Ho3Si3O10F in P21/c by DFT-r2SCAN (remark: 4f levels left out) => calculated smallest valence-to-conduction band separation at the same k-point 5.93 eV